First-principles data

r2SCAN+U shifted to the HSE06 gap predicts that CaCoO3 (P-1) has a direct absorption onset at α = 1 μm⁻¹ of 2.95 eV, a theoretical E_onset − Eg of 0.14 eV, a direct absorption onset at α = 10 μm⁻¹ of 3.17 eV, a coefficient of direct absorption for 589 nm light of 0.00 per μm and a maximum theoretical PV efficiency for a 0.5-micrometer-thick absorber (direct absorption only) of 5.2 %. r2SCAN shifted to the HSE06 gap gives KCa4(BO3)3 (Ama2) a direct absorption onset at α = 1 μm⁻¹ of 7.20 eV, a theoretical E_onset − Eg of 0.71 eV, a direct absorption onset at α = 10 μm⁻¹ of 7.85 eV, a coefficient of direct absorption for 589 nm light of 0.00 per μm and a maximum theoretical PV efficiency for a 0.5-micrometer-thick absorber (direct absorption only) of 0.0 %. r2SCAN+rVV10 shifted to the HSE06 gap predicts that (C8H6O4)(C4H4N2) (P-1) has a direct absorption onset at α = 1 μm⁻¹ of 4.20 eV, a theoretical E_onset − Eg of 0.38 eV, a direct absorption onset at α = 10 μm⁻¹ of 4.46 eV, a coefficient of direct absorption for 589 nm light of 0.00 per μm and a maximum theoretical PV efficiency for a 0.5-micrometer-thick absorber (direct absorption only) of 0.0 %. r2SCAN+U shifted to the HSE06 gap gives BaSr₇MnTi₇O₂₄ (R3m, no. 160) a direct absorption onset at α = 1 μm⁻¹ of 3.60 eV, a theoretical E_onset − Eg of 0.38 eV, a direct absorption onset at α = 10 μm⁻¹ of 3.96 eV, a coefficient of direct absorption for 589 nm light of 0.00 per μm and a maximum theoretical PV efficiency for a 0.5-micrometer-thick absorber (direct absorption only) of 0.8 %. r2SCAN shifted to the HSE06 gap predicts that BaPb(SO₄)₂ (Pmc2₁, no. 26) has a direct absorption onset at α = 1 μm⁻¹ of 6.31 eV, a theoretical E_onset − Eg of 0.23 eV, a direct absorption onset at α = 10 μm⁻¹ of 6.74 eV, a coefficient of direct absorption for 589 nm light of 0.00 per μm and a maximum theoretical PV efficiency for a 0.5-micrometer-thick absorber (direct absorption only) of 0.0 %. r2SCAN+U+rVV10 shifted to the HSE06 gap predicts that KYVCl₆ (P3̄1c, no. 163) has a direct absorption onset at α = 1 μm⁻¹ of 4.33 eV, a theoretical E_onset − Eg of 0.17 eV, a direct absorption onset at α = 10 μm⁻¹ of 6.86 eV, a coefficient of direct absorption for 589 nm light of 0.00 per μm and a maximum theoretical PV efficiency for a 0.5-micrometer-thick absorber (direct absorption only) of 0.0 %. r2SCAN shifted to the HSE06 gap predicts that Cs₂NaAu₃F₁₂ (R3̄, no. 148) has a direct absorption onset at α = 1 μm⁻¹ of 4.80 eV, a theoretical E_onset − Eg of 0.07 eV, a direct absorption onset at α = 10 μm⁻¹ of 6.68 eV, a coefficient of direct absorption for 589 nm light of 0.00 per μm and a maximum theoretical PV efficiency for a 0.5-micrometer-thick absorber (direct absorption only) of 0.0 %. r2SCAN+rVV10 shifted to the HSE06 gap gives Cs₃NdPm₂S₆ (C2/m, no. 12) (remark: 4f levels left out) a direct absorption onset at α = 1 μm⁻¹ of 3.41 eV, a theoretical E_onset − Eg of 0.42 eV, a direct absorption onset at α = 10 μm⁻¹ of 3.57 eV, a coefficient of direct absorption for 589 nm light of 0.00 per μm and a maximum theoretical PV efficiency for a 0.5-micrometer-thick absorber (direct absorption only) of 1.5 %. r2SCAN+U+rVV10 shifted to the HSE06 gap gives C₂H₉CoNO₇P₂ (P1̄, no. 2) a direct absorption onset at α = 1 μm⁻¹ of 5.00 eV, a theoretical E_onset − Eg of 0.02 eV, a direct absorption onset at α = 10 μm⁻¹ of 7.57 eV, a coefficient of direct absorption for 589 nm light of 0.00 per μm and a maximum theoretical PV efficiency for a 0.5-micrometer-thick absorber (direct absorption only) of 0.0 %. r2SCAN+rVV10 shifted to the HSE06 gap predicts that C₆H₃Br₃N₂ (Pca2₁, no. 29) has a direct absorption onset at α = 1 μm⁻¹ of 4.77 eV, a theoretical E_onset − Eg of 0.09 eV, a direct absorption onset at α = 10 μm⁻¹ of 5.25 eV, a coefficient of direct absorption for 589 nm light of 0.00 per μm and a maximum theoretical PV efficiency for a 0.5-micrometer-thick absorber (direct absorption only) of 0.0 %. r2SCAN shifted to the HSE06 gap with spin–orbit coupling gives cesium diuranate (C2/m, no. 12) a direct absorption onset at α = 1 μm⁻¹ of 3.06 eV, a theoretical E_onset − Eg of 0.07 eV, a direct absorption onset at α = 10 μm⁻¹ of 3.91 eV, a coefficient of direct absorption for 589 nm light of 0.00 per μm and a maximum theoretical PV efficiency for a 0.5-micrometer-thick absorber (direct absorption only) of 3.3 %. r2SCAN+U shifted to the HSE06 gap predicts that La₂CoGeO₆ (P2₁/c, no. 14) has a direct absorption onset at α = 1 μm⁻¹ of 4.90 eV, a theoretical E_onset − Eg of 0.52 eV, a direct absorption onset at α = 10 μm⁻¹ of 5.74 eV, a coefficient of direct absorption for 589 nm light of 0.00 per μm and a maximum theoretical PV efficiency for a 0.5-micrometer-thick absorber (direct absorption only) of 0.0 %. r2SCAN+rVV10 shifted to the HSE06 gap gives NaCdPSe₄ (I4̄, no. 82) a direct absorption onset at α = 1 μm⁻¹ of 3.28 eV, a theoretical E_onset − Eg of 0.31 eV, a direct absorption onset at α = 10 μm⁻¹ of 3.69 eV, a coefficient of direct absorption for 589 nm light of 0.00 per μm and a maximum theoretical PV efficiency for a 0.5-micrometer-thick absorber (direct absorption only) of 2.2 %. r2SCAN+U shifted to the HSE06 gap predicts that inverse weberite MnGaF₅·2H₂O has a direct absorption onset at α = 1 μm⁻¹ of 5.89 eV, a theoretical E_onset − Eg of 0.88 eV, a direct absorption onset at α = 10 μm⁻¹ of 8.67 eV, a coefficient of direct absorption for 589 nm light of 0.00 per μm and a maximum theoretical PV efficiency for a 0.5-micrometer-thick absorber (direct absorption only) of 0.0 %. r2SCAN+rVV10 shifted to the HSE06 gap gives C₁₅H₉NO₄S (P1̄, no. 2) a direct absorption onset at α = 1 μm⁻¹ of 3.31 eV, a theoretical E_onset − Eg of 0.15 eV, a direct absorption onset at α = 10 μm⁻¹ of 3.44 eV, a coefficient of direct absorption for 589 nm light of 0.00 per μm and a maximum theoretical PV efficiency for a 0.5-micrometer-thick absorber (direct absorption only) of 2.1 %. r2SCAN shifted to the HSE06 gap gives Rb₄MgF₆ (R3̄c, no. 167) a direct absorption onset at α = 1 μm⁻¹ of 7.78 eV, a theoretical E_onset − Eg of 0.06 eV, a direct absorption onset at α = 10 μm⁻¹ of 9.69 eV, a coefficient of direct absorption for 589 nm light of 0.00 per μm and a maximum theoretical PV efficiency for a 0.5-micrometer-thick absorber (direct absorption only) of 0.0 %. r2SCAN+U shifted to the HSE06 gap gives FeBO3 (Pnma) a direct absorption onset at α = 1 μm⁻¹ of 3.63 eV, a theoretical E_onset − Eg of 0.07 eV, a direct absorption onset at α = 10 μm⁻¹ of 3.77 eV, a coefficient of direct absorption for 589 nm light of 0.00 per μm and a maximum theoretical PV efficiency for a 0.5-micrometer-thick absorber (direct absorption only) of 0.8 %. r2SCAN shifted to the HSE06 gap gives Sr2Al2GeO7 (P21) a direct absorption onset at α = 1 μm⁻¹ of 5.67 eV, a theoretical E_onset − Eg of 0.29 eV, a direct absorption onset at α = 10 μm⁻¹ of 6.82 eV, a coefficient of direct absorption for 589 nm light of 0.00 per μm and a maximum theoretical PV efficiency for a 0.5-micrometer-thick absorber (direct absorption only) of 0.0 %. r2SCAN+U shifted to the HSE06 gap gives Rb₂VO(P₂O₇) (P2₁2₁2₁, no. 19) a direct absorption onset at α = 1 μm⁻¹ of 5.82 eV, a theoretical E_onset − Eg of 1.45 eV, a direct absorption onset at α = 10 μm⁻¹ of 5.91 eV, a coefficient of direct absorption for 589 nm light of 0.00 per μm and a maximum theoretical PV efficiency for a 0.5-micrometer-thick absorber (direct absorption only) of 0.0 %. r2SCAN+rVV10 shifted to the HSE06 gap gives Sn₃PS₄Cl₃ (R3, no. 146) a direct absorption onset at α = 1 μm⁻¹ of 3.42 eV, a theoretical E_onset − Eg of 0.31 eV, a direct absorption onset at α = 10 μm⁻¹ of 3.45 eV, a coefficient of direct absorption for 589 nm light of 0.00 per μm and a maximum theoretical PV efficiency for a 0.5-micrometer-thick absorber (direct absorption only) of 1.4 %. r2SCAN shifted to the HSE06 gap predicts that CdPdF₆ (R3̄, no. 148) has a direct absorption onset at α = 1 μm⁻¹ of 4.28 eV, a theoretical E_onset − Eg of 0.20 eV, a direct absorption onset at α = 10 μm⁻¹ of 4.43 eV, a coefficient of direct absorption for 589 nm light of 0.00 per μm and a maximum theoretical PV efficiency for a 0.5-micrometer-thick absorber (direct absorption only) of 0.0 %. r2SCAN shifted to the HSE06 gap gives ordered K₁.₅Na₁.₅NO₄ (Pbcn, no. 60) a direct absorption onset at α = 1 μm⁻¹ of 7.44 eV, a theoretical E_onset − Eg of 1.20 eV, a direct absorption onset at α = 10 μm⁻¹ of 7.86 eV, a coefficient of direct absorption for 589 nm light of 0.00 per μm and a maximum theoretical PV efficiency for a 0.5-micrometer-thick absorber (direct absorption only) of 0.0 %. r2SCAN+rVV10 shifted to the HSE06 gap predicts that C₈H₂₀Cl₂N₂O₃Pt (P1̄, no. 2) has a direct absorption onset at α = 1 μm⁻¹ of 4.23 eV, a theoretical E_onset − Eg of 0.12 eV, a direct absorption onset at α = 10 μm⁻¹ of 4.68 eV, a coefficient of direct absorption for 589 nm light of 0.00 per μm and a maximum theoretical PV efficiency for a 0.5-micrometer-thick absorber (direct absorption only) of 0.0 %. r2SCAN shifted to the HSE06 gap gives matteuccite (NaHSO₄·H₂O) a direct absorption onset at α = 1 μm⁻¹ of 8.25 eV, a theoretical E_onset − Eg of 0.79 eV, a direct absorption onset at α = 10 μm⁻¹ of 9.59 eV, a coefficient of direct absorption for 589 nm light of 0.00 per μm and a maximum theoretical PV efficiency for a 0.5-micrometer-thick absorber (direct absorption only) of 0.0 %. r2SCAN shifted to the HSE06 gap predicts that NaAg₂Be₂F₇ (R32, no. 155) has a direct absorption onset at α = 1 μm⁻¹ of 4.94 eV, a theoretical E_onset − Eg of 0.68 eV, a direct absorption onset at α = 10 μm⁻¹ of 6.23 eV, a coefficient of direct absorption for 589 nm light of 0.00 per μm and a maximum theoretical PV efficiency for a 0.5-micrometer-thick absorber (direct absorption only) of 0.0 %. r2SCAN shifted to the HSE06 gap predicts that Y₃O₂(SeO₃)₂Cl (Pnma, no. 62) has a direct absorption onset at α = 1 μm⁻¹ of 5.92 eV, a theoretical E_onset − Eg of 0.06 eV, a direct absorption onset at α = 10 μm⁻¹ of 6.12 eV, a coefficient of direct absorption for 589 nm light of 0.00 per μm and a maximum theoretical PV efficiency for a 0.5-micrometer-thick absorber (direct absorption only) of 0.0 %. r2SCAN shifted to the HSE06 gap predicts that Tl₃Sc(BO₃)₂ (P3̄m1, no. 164) has a direct absorption onset at α = 1 μm⁻¹ of 3.45 eV, a theoretical E_onset − Eg of 0.10 eV, a direct absorption onset at α = 10 μm⁻¹ of 3.50 eV, a coefficient of direct absorption for 589 nm light of 0.00 per μm and a maximum theoretical PV efficiency for a 0.5-micrometer-thick absorber (direct absorption only) of 1.4 %. r2SCAN+U+rVV10 shifted to the HSE06 gap predicts that NiS₂O₆ (R3, no. 146) has a direct absorption onset at α = 1 μm⁻¹ of 5.10 eV, a theoretical E_onset − Eg of 0.24 eV, a direct absorption onset at α = 10 μm⁻¹ of 6.29 eV, a coefficient of direct absorption for 589 nm light of 0.00 per μm and a maximum theoretical PV efficiency for a 0.5-micrometer-thick absorber (direct absorption only) of 0.0 %. r2SCAN shifted to the HSE06 gap gives LiCmW₂O₈ (P1̄, no. 2) a direct absorption onset at α = 1 μm⁻¹ of 4.75 eV, a theoretical E_onset − Eg of 0.11 eV, a direct absorption onset at α = 10 μm⁻¹ of 5.17 eV, a coefficient of direct absorption for 589 nm light of 0.00 per μm and a maximum theoretical PV efficiency for a 0.5-micrometer-thick absorber (direct absorption only) of 0.0 %. r2SCAN+U shifted to the HSE06 gap gives NaMnInF6 (P42nm) a direct absorption onset at α = 1 μm⁻¹ of 4.99 eV, a theoretical E_onset − Eg of 0.77 eV, a direct absorption onset at α = 10 μm⁻¹ of 6.06 eV, a coefficient of direct absorption for 589 nm light of 0.00 per μm and a maximum theoretical PV efficiency for a 0.5-micrometer-thick absorber (direct absorption only) of 0.0 %. r2SCAN shifted to the HSE06 gap gives Ca2TaN3 (Cmce) a direct absorption onset at α = 1 μm⁻¹ of 2.99 eV, a theoretical E_onset − Eg of 0.03 eV, a direct absorption onset at α = 10 μm⁻¹ of 3.92 eV, a coefficient of direct absorption for 589 nm light of 0.00 per μm and a maximum theoretical PV efficiency for a 0.5-micrometer-thick absorber (direct absorption only) of 4.6 %. r2SCAN+rVV10 shifted to the HSE06 gap gives RbYZnS₃ (Cmcm, no. 63) a direct absorption onset at α = 1 μm⁻¹ of 3.79 eV, a theoretical E_onset − Eg of 0.15 eV, a direct absorption onset at α = 10 μm⁻¹ of 4.36 eV, a coefficient of direct absorption for 589 nm light of 0.00 per μm and a maximum theoretical PV efficiency for a 0.5-micrometer-thick absorber (direct absorption only) of 0.3 %.